First-principles data

At the r2SCAN+rVV10 level, anti-K2NiF4-type Sr$_{4}$P$_{2}$O shows a V$_{zz}$ at the P nucleus of -2.63 ×10²¹ V/m², an asymmetry parameter η of the P EFG tensor of 0.00, a V$_{zz}$ at the O nucleus of 4.76 ×10²¹ V/m², an asymmetry parameter η of the O EFG tensor of 0.00, a magnitude of the O quadrupole coupling constant of 2.95 MHz and a highest NQR transition frequency for O of 0.884 MHz.

At the r2SCAN+rVV10 level, BaAg2Pa2S7 (I4/mmm) shows a V$_{zz}$ at the Ag nucleus of 6.10 ×10²¹ V/m², an asymmetry parameter η of the Ag EFG tensor of 0.00, a V$_{zz}$ at the Ba nucleus of -1.32 ×10²¹ V/m², an asymmetry parameter η of the Ba EFG tensor of 0.00, a magnitude of the Ba quadrupole coupling constant of 7.55 MHz and a highest NQR transition frequency for Ba of 3.78 MHz.

According to r2SCAN, Ti$_{4}$NiPd (P4/mmm, #123) has a V$_{zz}$ at the Ni nucleus of -2.31 ×10²¹ V/m², an asymmetry parameter η of the Ni EFG tensor of 0.00, a magnitude of the Ni quadrupole coupling constant of 9.03 MHz, a highest NQR transition frequency for Ni of 4.52 MHz, a V$_{zz}$ at the Pd nucleus of -5.38 ×10²¹ V/m² and an asymmetry parameter η of the Pd EFG tensor of 0.00.

At the r2SCAN+rVV10 level, Ba3La3YTe8 (R-3m) shows a V$_{zz}$ at the Ba nucleus of -3.19 ×10²¹ V/m², an asymmetry parameter η of the Ba EFG tensor of 0.06, a magnitude of the Ba quadrupole coupling constant of 18.2 MHz, a highest NQR transition frequency for Ba of 9.10 MHz, a V$_{zz}$ at the La nucleus of -1.32 ×10²¹ V/m² and an asymmetry parameter η of the La EFG tensor of 0.45.

At the r2SCAN level, Hf5NiSn3 (P63/mcm) shows a V$_{zz}$ at the Sn nucleus of 9.47 ×10²¹ V/m² and an asymmetry parameter η of the Sn EFG tensor of 0.79.

According to r2SCAN, LaY$_{2}$Pd$_{2}$AgIn$_{3}$ (Amm2, #38) has a V$_{zz}$ at the Pd nucleus of 16.0 ×10²¹ V/m², an asymmetry parameter η of the Pd EFG tensor of 0.15, a magnitude of the Pd quadrupole coupling constant of 256 MHz, a highest NQR transition frequency for Pd of 76.4 MHz, a V$_{zz}$ at the Ag nucleus of 4.21 ×10²¹ V/m² and an asymmetry parameter η of the Ag EFG tensor of 0.20.

At the r2SCAN level, La$_{4}$IrSn (P2$_{1}$/m, #11) shows a V$_{zz}$ at the Sn nucleus of -7.71 ×10²¹ V/m² and an asymmetry parameter η of the Sn EFG tensor of 0.72.

According to r2SCAN, Ti$_{4}$MoPd (P4/mmm, #123) has a V$_{zz}$ at the Mo nucleus of 2.85 ×10²¹ V/m², an asymmetry parameter η of the Mo EFG tensor of 0.00, a magnitude of the Mo quadrupole coupling constant of 1.52 MHz, a highest NQR transition frequency for Mo of 0.455 MHz, a V$_{zz}$ at the Pd nucleus of -8.64 ×10²¹ V/m² and an asymmetry parameter η of the Pd EFG tensor of 0.00.

According to r2SCAN+rVV10, Ba$_{3}$FeUSe$_{6}$ (R$\bar{3}$c, #167) has a V$_{zz}$ at the Ba nucleus of 4.50 ×10²¹ V/m², an asymmetry parameter η of the Ba EFG tensor of 0.61, a magnitude of the Ba quadrupole coupling constant of 25.7 MHz, a highest NQR transition frequency for Ba of 13.6 MHz, a V$_{zz}$ at the Fe nucleus of -13.2 ×10²¹ V/m² and an asymmetry parameter η of the Fe EFG tensor of 0.13.

At the r2SCAN level, HfAsS (Immm, #71) shows a V$_{zz}$ at the Hf nucleus of 8.31 ×10²¹ V/m², an asymmetry parameter η of the Hf EFG tensor of 0.67, a magnitude of the Hf quadrupole coupling constant of 677 MHz, a highest NQR transition frequency for Hf of 138 MHz, a V$_{zz}$ at the As nucleus of 20.0 ×10²¹ V/m² and an asymmetry parameter η of the As EFG tensor of 0.44.

At the r2SCAN+U level, Na$_{3}$Cr$_{2}$MoO$_{6}$ (C2/m, #12) shows a V$_{zz}$ at the Cr nucleus of 0.45 ×10²¹ V/m², an asymmetry parameter η of the Cr EFG tensor of 0.21, a magnitude of the Cr quadrupole coupling constant of 1.62 MHz, a highest NQR transition frequency for Cr of 0.815 MHz, a V$_{zz}$ at the Mo nucleus of 2.66 ×10²¹ V/m² and an asymmetry parameter η of the Mo EFG tensor of 0.11.

At the r2SCAN level, NiRhCu$_{2}$ (C2/m, #12) shows a V$_{zz}$ at the Ni nucleus of -3.86 ×10²¹ V/m², an asymmetry parameter η of the Ni EFG tensor of 0.13, a magnitude of the Ni quadrupole coupling constant of 15.1 MHz, a highest NQR transition frequency for Ni of 7.58 MHz, a V$_{zz}$ at the Rh nucleus of 4.51 ×10²¹ V/m² and an asymmetry parameter η of the Rh EFG tensor of 0.59.